DFT results

| crystal | symmetry | functional | result |
|---|---|---|---|
| O12PbTl4U3 | Im-3m, no. 229 | r2SCAN | formation energy from the elements -2.39 eV/atom |
| Ga2LaPt3 | P6/mmm, no. 191 | r2SCAN | crystallographic density Dx 13.06 g cm⁻³; energy relative to competing phases -7 meV per atom; cohesive energy (E_coh) 5.45 eV/atom; DOS at the Fermi level 0.31 per eV per atom |